Calculated properties

The initial uptake of MoO2Cl2 with no inhibitor on clean Ir(111) vs. amorphous HfO₂ with 6.7 OH/nm² (precursor partial pressure 10 Pa) was studied in transition-state theory on r2SCAN+rVV10 (no better than guessing on published processes) (remark: this method missed its lab check on sticking probabilities; first steps on ideal surfaces, not a film's selectivity; one patch of a glass that a learned potential made; the limits are for a further step that takes 1 s or no time; this approach missed its lab check on selectivity; uptake on Ir(111) may be too high), where its lower bound on log10 of the ratio of uptake rates, Ir(111) to HfO₂, at 550 °C equals -2.1 and its upper end of the range of log10(rate on Ir(111) / rate on HfO₂) for uptake at 550 °C equals 0.0.